Simulation summary

Task: estimate the r2SCAN+rVV10 result for an Ir (001) coating on Sr-terminated SrSnO$_{3}$ (010) (orthorhombic perovskite structure) (remark: this method failed a lab check: a work of adhesion's change between two substrates).
Answer: interfacial work of separation 1.15 J/m^2, W$_{ad}$ (capped at 2γ_metal) 1.15 J/m^2 and angle of contact 132 deg